[r2SCAN+rVV10] F/H-terminated GaN(10-10) (one F per surface Ga, one H per surface N), etch step *Ga + *NH + HCl(g) + H2O(g) → *Ga-Cl + *NH-H + H2O(g) (HCl splitting its H-Cl bond over Ga and NH, with H2O as the proton's relay), cell area 0.99 nm² (remark: charges from the smooth valence density): q_Bader(reacting Ga) at the TS = 1.76 e, q_Bader(reacting N) at the TS = -1.57 e, q_Bader(reacting Cl) at the TS = -0.65 e, q_Bader(reacting O) at the TS = -1.29 e